dissociation of adsorbed CH₃C(CH)CHC(CH₂)CH₃ into adsorbed CH₃C(C)CHC(CH₂)CH₃ and H on Ru(0001)
functional: rev-vdW-DF2
length of the breaking C-H bond in the transition state: 1.56 angstrom
rigid-slab imaginary frequency at the first-order saddle point, given as a positive number: 783 cm⁻¹
net Bader charge of the adsorbate at the transition state: -0.78 e
change in forward activation energy on including zero-point energy: -0.10 eV

reaction CH3C(CH2)CH2* + O* → tmm* + OH* on Mo(111), tmm: trimethylenemethane
functional: rev-vdW-DF2
length of the breaking C-H bond in the transition state: 1.46 angstrom
r(H···O) of the newly forming bond in the transition structure: 1.27 angstrom
rigid-slab imaginary frequency at the first-order saddle point, given as a positive number: 1471 cm⁻¹
net Bader charge of the adsorbate at the transition state: -1.67 e
change in forward activation energy on including zero-point energy: -0.13 eV